Computed values

dissociation of adsorbed NiCl<sub>2</sub> into adsorbed NiCl and Cl on Al/Ni-terminated NiAl(110) with 12.8 preadsorbed H atoms per nm², periodic surface cell of 0.94 square nanometres by harmonic transition-state theory on r²SCAN+rVV10//rev-vdW-DF2 (remark: the same calculation in rev-vdW-DF2 missed its lab check on clean surfaces' barriers; the layer rearranges into a higher form than its reference, and a lower one may exist; the barrier may be too high, as the path starts above the reactants' lowest state; the saddle has no imaginary mode on a rigid slab) → log10 k<sub>f</sub>(200 °C) in s⁻¹ 7.7, log10 k<sub>f</sub>(300 °C) in s⁻¹ 8.6, log10 k<sub>f</sub>(400 °C) in s⁻¹ 9.2